1. amorphous HfO₂ surface bearing 6.7 OH groups per nm², reaction O-H* + HfCl4 → O-HfCl3* + HCl at a full inhibitor layer of FC6H4NH2 (bound by FC6H4NH2 + OH* → C6H5NF* + H2O; 3.3 per nm²), less one molecule per cell,, A = 1.19 nm², P = 10 Pa: transition-state theory on optB88-vdW//r2SCAN+rVV10 (remark: not checked against measurements; one patch of a glass that a learned potential made; with estimated vibrations) log10 of the net rate per site in s⁻¹, ignoring competing reactions (150 °C) -5.5, log10 of the net rate per site in s⁻¹, ignoring competing reactions (250 °C) -1.9, log10 of the net rate per site in s⁻¹, ignoring competing reactions (350 °C) 0.5
2. bare Ge(100) slab with buckled Ge–Ge dimers in p(2×2) periodicity, reaction SiCl4 → SiCl3* + Cl*, A = 1.28 nm², P = 10 Pa: transition-state theory on rev-vdW-DF2//r2SCAN+rVV10 (remark: this method missed its lab check on sticking probabilities; a lower path may exist) log10 of the net rate per site in s⁻¹, ignoring competing reactions (150 °C) -1.3, log10 of the net rate per site in s⁻¹, ignoring competing reactions (250 °C) -1.0, log10 of the net rate per site in s⁻¹, ignoring competing reactions (350 °C) -1.1